* monoclinic hafnium(IV) oxide in P2$_1$/c, monoclinic, vacancy on the O sublattice complexed with a Nb dopant on a Hf site, q = +2, S = 1/2, 3-fold coordinated O site with a mean Hf–O distance of 2.08 Å, approximate C1 symmetry: PBEsol on HSE06 geometries total net spin on hafnium atoms 0.23 electrons, total net spin on niobium atoms 0.45 electrons, total net spin on oxygen atoms 0.32 electrons